First-principles data

Crystal; Case; Theory; Result
aqueous [Cd(CH2N5)(H2O)5]⁺; "distorted octahedral, singlet, ligand bound by 1 ring N; ligand, in any protonation state: 5-aminotetrazolate"; ωB97M-V/SMD//B3LYP-D4 with no outer waters; "Cd IAO atomic charge 1.58 e; intrinsic atomic orbital charge on the 5-aminotetrazolate ligand -0.79 e; average intrinsic atomic orbital (IAO) charge per coordinated water molecule 0.04 e; highest IAO charge on any H atom 0.434 e"
aqueous-phase [CdF2(OH)(H2O)]−; distorted tetrahedral, singlet; ωB97M-V/SMD//B3LYP-D4 with no outer waters; "Cd IAO atomic charge 1.58 e; mean IAO charge of the coordinated fluorine atoms -0.90 e; net charge of the coordinated OH group in the intrinsic atomic orbital basis -0.83 e; IAO charge on the water ligand 0.05 e; highest IAO charge on any H atom 0.429 e"